Calculated properties

Calculations on HfTiNS [R3m] with GGA-PBEsol yield an electron-phonon resistivity at 300 K of 28.4 μΩ-cm. With r2SCAN meta-GGA, we obtain for TaCuGe₂ [P4/nmm] (remark: doubtful) an electron-phonon resistivity at 300 K of 70.5 μΩ-cm. Calculations on MoRh₆Ga [P4/mmm] with GGA-PBEsol yield an electron-phonon resistivity at 300 K of 14.3 μΩ-cm. Calculations on CaLaAg₂As₂ [P3̄m1] (constrained to the CaLaPd₂As₂ lattice) with r2SCAN meta-GGA yield an electron-phonon resistivity at 300 K of 91.2 μΩ-cm. With r2SCAN meta-GGA, we obtain for Y₄PNS₂ [P2/m] an electron-phonon resistivity at 300 K of 30.7 μΩ-cm. With GGA-PBEsol, we obtain for ZrHfSn [P4/nmm] an electron-phonon resistivity at 300 K of 42.0 μΩ-cm. Calculations on Sr₃InO [Pm3̄m] (biaxially strained by -1% in the (001) plane) with r2SCAN meta-GGA yield an electron-phonon resistivity at 300 K of 65.8 μΩ-cm. With GGA-PBEsol, we obtain for Ca₂ZnY [P4mm] an electron-phonon resistivity at 300 K of 92.3 μΩ-cm.